Computed values

- Co2NiBe3 (space group P-3m1): r2SCAN, harmonic mean force constant of Ni (r2SCAN) 213 N/m